First-principles data

Compound; Symmetry; System; Theory; Remark; Vertical emission energy for recombination of a valence band hole with the defect in charge state -2 [eV]; E_abs for hole photoemission to the valence band from q = -1 (vertical) [eV]
HfZrO4; Pc; Mn on Hf's site, net spin 4 μB at charge -1 and 5 μB at charge -2; HSE06; "the host also self-traps holes; such energies were too low in their lab check"; 1.32; 4.25